Calculated properties

Calculations on Pb2FeBiO6 in Fm-3m with MACE-MPA-0 (machine-learned potential) yield a volume of 14.1 Å³/atom. With SCAN, we obtain for MgHg3S3Te in P3m1 (remark: doubtful: it includes the strain energy of another functional's geometry) a formation energy of -0.47 eV/atom. Calculations on Co<sub>3</sub>NiCu<sub>2</sub> in Amm2, No. 38 with EAM (force field) (remark: without LO-TO splitting) yield a highest zone-center phonon of 307 cm-1. With WC, we obtain for Mg2SnO3 in P2/m a volume of 12.3 Å³/atom. Calculations on AlPSSe3 in P1 with HSE yield a calculated band gap of 2.57 eV. Calculations on Ba2SrCaS4 in P-1 with PET-OMat-S+D3(BJ) (machine-learned potential) yield a transverse speed of sound in a polycrystal of 2.783 km/s and an elastic Debye temperature of 300.3 K. Calculations on C<sub>6</sub>H<sub>4</sub>BCl<sub>3</sub>N<sub>2</sub>Se in C2/m, No. 12 (4.5 GPa) with HSE06+D3(BJ) yield an electron effective mass of 2.09 m_e. With GFN1-xTB (tight binding), we obtain for Ag<sub>7</sub>Cu in Fmmm, No. 69 (remark: without LO-TO splitting) a highest zone-center phonon of 168 cm-1. Calculations on K<sub>4</sub>Ca<sub>4</sub>AsP<sub>3</sub> in Amm2, No. 38 with HSE yield a calculated band gap of 2.29 eV. With HSE, we obtain for Pb<sub>4</sub>Sn<sub>3</sub>S<sub>6</sub>Se in Cm, No. 8 (ε_[010] = -2%, uniaxial) (remark: doubtful: the cells may differ in a second way, such as a distortion that only some of them made, so their differences needn't come from the stated change) a lattice constant a of 14.34 Å, a lattice constant c of 12.61 Å, a shortest distance from Pb to its first shell of neighbours of 2.824 Å, a longest distance from Pb to its first shell of neighbours of 3.205 Å and a mean transverse strain of 0.884 %. With r²SCAN+rVV10, we obtain for indium(III) antimonide in P4<sub>2</sub>/mnm, No. 136 a formation energy of -0.12 eV/atom. Experiment gives InSb (F-43m) a formation enthalpy of -7.44 kcal/mol (298 K). With MS0, we obtain for GaB<sub>4</sub>P<sub>5</sub> in R3m, No. 160 (remark: doubtful: it includes the strain energy of another functional's geometry) a formation energy of -0.36 eV/atom. Calculations on stannite Cu<sub>2</sub>CdGeTe<sub>4</sub> with SOGGA yield a formation energy of -0.10 eV/atom. Calculations on W4MoGe3 in I4/mcm (on the lattice of Nb4MoGe3) with r²SCAN yield an elastic constant C33 of 259.1 GPa, an elastic constant C44 of 53.63 GPa, a Poisson's ratio (Hill average) of 0.325, a longitudinal speed of sound in a polycrystal of 4.335 km/s, a transverse speed of sound in a polycrystal of 2.207 km/s and an elastic Debye temperature of 290.4 K. Calculations on InAsS<sub>2</sub> in C2/m, No. 12 with GGA-PBEsol yield a volume of 24.8 Å³/atom. Calculations on Hf<sub>2</sub>TiIrO<sub>8</sub> in C2/m, No. 12 ((001)-plane biaxial strain: -3%) with GGA-PBEsol yield a calculated band gap of 0.00 eV. Calculations on Cs<sub>2</sub>KPb<sub>2</sub>Cl<sub>8</sub> in P-1, No. 2 with PET-MAD-S 1.6 (machine-learned potential) yield a volume of 47.3 Å³/atom. Calculations on Y3ScGa4O12 in Pm with HSE yield a bulk modulus of 202 GPa. With PBEsol+DMFT, we obtain for Tl2RhF6 in Fm-3m (-3% uniaxial strain along [110], other dimensions held) a largest lasting moment of a d shell in the paramagnet of 0.042 μB, a largest instantaneous moment of a d shell of 0.929 μB and a mass enhancement of the quasiparticles of 1.007. Calculations on TlLuTe2 in P63/mmc with MACE-MPA-0 (machine-learned potential) yield a shear modulus (Hill average) of 16.06 GPa, a Young's modulus (Hill average) of 40.54 GPa, an elastic constant C11 of 49.04 GPa, an elastic constant C12 of 16.47 GPa, an elastic constant C13 of 19.11 GPa and an elastic constant C33 of 48.52 GPa. With GGA-PBEsol, we obtain for Ba<sub>2</sub>IrO<sub>4</sub> in I4/mmm, No. 139 a volume of 15.1 Å³/atom. With DFT-LDA, we obtain for In<sub>2</sub>BPAs<sub>2</sub> in Pm, No. 6 a density of states within about 0.4 eV of the Fermi level of 0.101 states/eV per atom. Calculations on MgHg<sub>2</sub>S<sub>3</sub> in Cc, No. 9 with r²SCAN yield a hole mass (harmonic mean over directions) of 0.387 m_e, a shear modulus (Hill average) of 16.64 GPa, a Young's modulus (Hill average) of 45.62 GPa, a Poisson's ratio (Hill average) of 0.371 and a longitudinal speed of sound in a polycrystal of 3.736 km/s. Calculations on Co<sub>3</sub>Ni<sub>3</sub>Sn<sub>2</sub> in Pm, No. 6 with HSE (remark: doubtful: it includes the strain energy of another functional's geometry) yield a formation energy of -0.08 eV/atom.